Simulation summary

Within DFT-HSE06, orthorhombic Hf₂TiO₆ (space group Pbcn) (temperature: 300) is found to have a lattice thermal conductivity in its best direction at 300 K by the Boltzmann equation in HSE06 of 5.06 W/(m K), a mean lattice thermal conductivity with one isotope of each element at 300 K by the Boltzmann equation in HSE06 of 4.40 W/(m K), a share of the heat-carrying phonons' scattering that is by four-phonon collisions at 300 K by the Boltzmann equation in HSE06 of 3.9 %, a free path beyond which half of the heat is carried at 300 K by the Boltzmann equation in HSE06 of 34.7 nm, a lattice thermal conductivity along a at 300 K by the Boltzmann equation in HSE06 of 5.02 W/(m K) and a lattice thermal conductivity along b at 300 K by the Boltzmann equation in HSE06 of 3.02 W/(m K).

tetragonal Sc₄Co₃Ru (space group P4/mmm) was studied in r2SCAN+DMFT at 600 K with a fixed double counting, where its daylight transmittance of a metal's 10 nm film by DMFT equals 32 %, its paramagnet's gap in DMFT's optics equals 0.0 eV, its weight of the conductivity under 0.5 eV by DMFT, as a share of the bands' equals 92 %, its absorption coefficient at 5000 nm by DMFT equals 37.1 per μm, its reflectance at 5000 nm by DMFT equals 90 % and its solar absorptance of a flat surface by DMFT equals 43.1 %.

ZrRhCu2 (space group Pmmn) was studied in r2SCAN+rVV10, where its plasma frequency along a equals 4.77 eV, its plasma frequency along b equals 3.74 eV, its plasma frequency along c equals 3.58 eV and its highest plasma frequency of any direction equals 4.77 eV.

tetragonal MgGa₂SiN₄ (space group I4̄2m) was studied in DFT-r2SCAN, where its lattice thermal conductivity in its best direction at 300 K by the Boltzmann equation in r2SCAN equals 88.99 W/(m K).